Sc2Ti3B2C4 in P63/mmc, #194 by r²SCAN → ΔHf -0.9 eV per atom